Simulation summary

r2SCAN+rVV10 gives SrB<sub>2</sub>O<sub>3</sub>(OH)<sub>2</sub> (#4) a mean linear thermal expansion at 300 K in the full quasi-harmonic approximation by r2SCAN of 11.4 10⁻⁶/K and a share of the positive part of the expansion at 300 K that modes with a negative Grüneisen parameter cancel, by r2SCAN of 0.00 %.
r2SCAN+rVV10 gives Hg<sub>2</sub>ScSn (P4/mmm) a mean linear thermal expansion at 300 K in the full quasi-harmonic approximation by r2SCAN of 26.8 10⁻⁶/K and a share of the positive part of the expansion at 300 K that modes with a negative Grüneisen parameter cancel, by r2SCAN of 0.00 %.